DFT results

When a lone Pd adatom on an octahedrally coordinated (1T) HfS2 monolayer (non-reacted adsorption configuration) is calculated with HSE06+D3(BJ)//r2SCAN+rVV10 (remark: the same calculation in r2SCAN+rVV10 missed its lab check), the atomic binding energy to the surface, referenced to the atom in vacuum (positive if bound) is 3.28 eV.

We ran HSE06+D3(BJ)//r2SCAN+rVV10 on an adsorbed Mg monomer on clean HfO2(-111) (monoclinic phase) (non-reacted adsorption configuration) (remark: the same calculation in r2SCAN+rVV10 missed its lab check; rests on an intact structure that is metastable against reacting with the surface) and found that its atomic binding energy to the surface, referenced to the atom in vacuum (positive if bound) is 0.98 eV.

When a single Pd adatom on bare cubic TaN(100), distorted (unreacted with the surface) is calculated with r2SCAN+rVV10 (remark: this method missed its lab check; the slab's magnetism may be an artefact; a soft, vacancy-free slab, unlike the real crystal), the atomic binding energy to the surface, referenced to the atom in vacuum (positive if bound) is 3.34 eV.